Calculated properties

Task: estimate the ωB97M-V//r2SCAN+rVV10 result for the ligand transfer F* + NbCl5 → Cl* + NbFCl4, which hands Cl to a top Li atom (originally bonded to 5 F) on (100) surface of LiF (1.18 nm² cell) (remark: not checked against measurements).
Answer: initial-state adsorption energy E_ads (negative values indicate binding) -1.25 eV, energy of reaction between the separated reactants and the separated products -0.03 eV, reaction energy from the separated reactants to the adsorbed products, before desorption -1.06 eV and desorption energy of the product molecule 1.03 eV

Task: estimate the RPBE//r2SCAN+rVV10 result for the etch step (*N)2(*NH)Si(OH) + HF(g) → (*N)2(*NH)SiF + H2O(g) (HF replacing OH) on β-Si₃N₄(0001) slab capped with 6.0 OH/nm² and 6.0 NH/nm² (1.50 nm² cell) (remark: not checked against measurements; the surface is metastable, as it has a lower form).
Answer: binding energy of the reactant to the surface (negative if bound) -0.26 eV and net energy change from isolated reactants to isolated products -0.41 eV

Task: estimate the rev-vdW-DF2//r2SCAN+rVV10 result for the etch step Br2(g) → Br (on 1 O) + Br (on 1 Sn) (Br2 breaking its Br-Br bond) on bare rutile SnO2(110) (1.29 nm² cell) (remark: not checked against measurements; sensitive to the slab's thickness).
Answer: binding energy of the reactant to the surface (negative if bound) -1.02 eV and E(product) − E(separated reactants) -0.97 eV

Q: What does HSE06-D3(BJ)//r2SCAN+rVV10 give for the ligand transfer Cl* + Sn(acac)2 → acac* + SnCl(acac), which hands acac to a top Ni atom (originally bonded to 5 Cl) on (10-14) surface of NiCl₂ (1.44 nm² cell) (remark: not checked against measurements; crowded by its periodic images)?
A: The initial-state adsorption energy E_ads (negative values indicate binding) is -1.53 eV.

Q: What does HSE06-D3(BJ)//r2SCAN+rVV10 with a CCSD(T) cluster correction give for the reaction O-SiH2I* + OH → O-SiHI* + H2O (hydrogen abstraction by a radical; following O-H* + SiH2I2 → O-SiH2I* + HI; the grafted Si is bonded to one O of the surface) on α-cristobalite SiO₂(101) slab with 4.9 single Si–OH groups per square nanometer of surface (1.63 nm² cell) (remark: not checked against measurements; no other adsorption site was searched)?
A: The initial-state adsorption energy ΔE_ads (negative if energetically favourable) is -0.33 eV.

Q: What does HSE06-D3(BJ)//r2SCAN+rVV10 give for the etch step HF(g) → F (on 1 In) + H (on 1 As) (HF splitting its H-F bond, starting over In and As) on uncovered InAs (110) crystal face (1.57 nm² cell) (remark: not checked against measurements)?
A: The binding energy of the reactant to the surface (negative if bound) is -0.50 eV, the E(product) − E(separated reactants) is -0.29 eV and the lowest-energy-product ΔE for the same dissociation, from separated reactants, bonding may differ from the equation is -0.51 eV.

Q: What does RPBE//r2SCAN+rVV10 give for the ligand transfer F* + Si(CH3)3(NMe2) → NMe2* + SiF(CH3)3, which hands NMe2 to the added Al atom (originally bonded to 5 F) on alpha-AlF₃ (01-12) slab with one surplus AlF₃ formula unit on the surface (1.92 nm² cell) (remark: not checked against measurements)?
A: The initial-state adsorption energy E_ads (negative values indicate binding) is -0.50 eV, the reaction energy from the separated reactants to the adsorbed products, before desorption is 0.21 eV and the ΔE_rxn (separated reactants → separated products, lowest-energy surface configuration found) is -0.27 eV.

Q: What does HSE06-D3(BJ)//r2SCAN+rVV10 give for the etch step (*Si)SiF3 + Br(g) → *Si• + SiBrF3(g) (Br• breaking the last Si-Si back bond; once the site has reacted with 2 F2) on Si(110), with one F on each top Si atom (1.25 nm² cell) (remark: not checked against measurements; without the halogen atom's spin-orbit coupling)?
A: The initial-state adsorption energy E_ads (negative values indicate binding) is -0.16 eV, the energy of reaction between the separated reactants and the separated products is -2.73 eV and the reaction energy from the separated reactants to the adsorbed products, before desorption is -3.04 eV.

Q: What does RPBE//r2SCAN+rVV10 give for the reaction SiH4(g) + H* → SiH3* + H2(g) (exchange with a surface group; the molecule's H atom bonds to the surface group's H atom, and the rest of the molecule stays on the surface) at a surface N atom on H-terminated InN(000-1) (H on three top atoms in four, 1.30 nm² cell) (remark: not checked against measurements)?
A: The binding energy before reaction (negative if bound) is 0.24 eV, the E(separated products) − E(separated reactants) is 0.07 eV, the reaction energy from separated reactants to adsorbed products, before desorption is 0.08 eV and the desorption energy E_des (gaseous product) is -0.01 eV.

Task: estimate the HSE06-D3(BJ)//r2SCAN+rVV10 with a ωB97M-V cluster correction result for the reaction GeH3SiH3(g) + H* → SiH3* + GeH4(g) (exchange with a surface group; the molecule's Si atom gives one of its own H atoms to the leaving group, and takes the surface's) at a surface Ge atom next to Si on H-passivated Si(001)-2×1 (2.36 nm² cell) (remark: not checked against measurements).
Answer: initial-state adsorption energy ΔE_ads (negative if energetically favourable) -0.50 eV, net energy change from isolated reactants to isolated products -0.34 eV, reaction energy from isolated reactants to adsorbed products (before desorption) -0.55 eV and desorption energy of the gaseous byproduct 0.21 eV

Task: estimate the ωB97M-V//r2SCAN+rVV10 result for the reaction Zn(CH3)2(g) → ZnCH3* + CH3* (dissociative adsorption; ZnCH3 goes to the P atom and CH3 to the In atom) at two bonded surface atoms (bare In and bare P) on clean InP(111)A-2×2 (1.80 nm² cell) (remark: not checked against measurements).
Answer: binding energy before reaction (negative if bound) -0.55 eV and energy of the product relative to the separated reactants -1.72 eV

Task: estimate the ωB97M-V//r2SCAN+rVV10 result for the ligand transfer F* + SiCl3(CH3) → Cl* + SiFCl2(CH3), which hands Cl to a top In atom (originally bonded to 6 F) on (01-12) surface of InF₃ (1.17 nm² cell) (remark: not checked against measurements).
Answer: initial-state adsorption energy E_ads (negative values indicate binding) -0.55 eV, energy of reaction between the separated reactants and the separated products -0.84 eV, reaction energy from the separated reactants to the adsorbed products, before desorption -1.18 eV and desorption energy of the product molecule 0.34 eV